DFT results

delta-GaSe (space group P63mc) by HSE06+D3 → formation energy from the elements -0.7 eV per atom [experimental value: GaSe (phase not stated): formation enthalpy = -38 kcal/mol (298 K)]
orthorhombic LiMoF4 (space group Cmmm) by DFT (r2SCAN) → formation energy from the elements -2.8 eV per atom
tetragonal CoPd2Be2 (space group I4/mmm) by DFT (r2SCAN) → formation energy from the elements -0.3 eV per atom
tetragonal RbBr5 (space group I4/mmm) by r2SCAN+rVV10 → formation energy from the elements -0.6 eV per atom
tetragonal IrCu (space group P4/mmm), ISPIN = 1 by DFT-PBE → formation energy from the elements 0.0 eV per atom
cubic ThTaN3 by DFT (r2SCAN) → formation energy from the elements -1.5 eV per atom
tetragonal TiAu4 (space group I4/m) by DFT-PBE → formation energy from the elements -0.3 eV per atom
orthorhombic gadolinium borate (space group Pnma) by DFT (r2SCAN) → formation energy from the elements -3.3 eV per atom
monoclinic Ti2GeO6 (space group C2/m) by hybrid DFT (HSE06) → formation energy from the elements -2.7 eV per atom
triclinic LiGeBO3 (space group P-1) by DFT (r2SCAN) → formation energy from the elements -2.1 eV per atom
orthorhombic Ta2WSiC (space group Cmcm) by DFT (r2SCAN) → formation energy from the elements -0.5 eV per atom
triclinic LuHfHO3 (space group P-1) by DFT (r2SCAN) → formation energy from the elements -3.1 eV per atom
orthorhombic RbTeF5 (space group Ima2) by DFT (r2SCAN) → formation energy from the elements -2.6 eV per atom
tetragonal Mg4P2Te (space group I-4m2) by hybrid DFT (HSE06) → formation energy from the elements -0.8 eV per atom
cubic La2AgIn (space group Fm-3m) by DFT (r2SCAN) → formation energy from the elements -0.5 eV per atom
Mg2Ni4GaBi (space group P4/mmm) by DFT (r2SCAN) → formation energy from the elements -0.1 eV per atom